EAM (force field) gives a neutral native Ag interstitial (Ag_{i}) in hcp Ag (No. 194) (relative to the pure elements, supercell of 36 atoms) a defect formation enthalpy ΔHf of 3.45 eV.
DFT (PBEsol) predicts that an InN(110) slab (No. 216) (3.5 Å thick film) has an ionization energy of 5.49 eV.
DFT (PBEsol) predicts that LiNbO3-type LiTaO3 (remark: doubtful: two programs disagree under PBEsol) has a calculated E_gap of 3.70 eV. Experiment gives it a band gap of 4.7 eV.
DFT (PBE) gives a Ta2NbC2Si(110) slab (No. 107) (8.7 Å thick film) an E_vac − EF of 4.27 eV.
DFT (PBEsol) predicts that a neutral Zr vacancy (V_{Zr}) in TiP-type ZrAs (No. 194) (32-atom supercell, As-rich conditions) has a defect formation enthalpy ΔHf of 0.81 eV.
PW91 gives a dhcp Al(0001) slab (7.0 Å thick film) an E_vac − EF of 3.95 eV. In the lab, Al (Fm-3m) shows a work function of 4.2 eV (average value).
DFT-LDA predicts that a neutral S-on-Mo antisite defect (S_{Mo}) in WMoS2Se2 (No. 187) (relative to the pure elements, supercell of 24 atoms) (remark: doubtful: it includes the strain energy of another functional's geometry) has a defect formation enthalpy ΔHf of 4.83 eV.
DFT (PBE) gives Mn substituting for W in WNb2 (P-3m1) (under +1% of biaxial strain in the (0001) plane ({111} on the underlying cubic axes), 1 in 9) a ΔE_sub of 0.32 eV.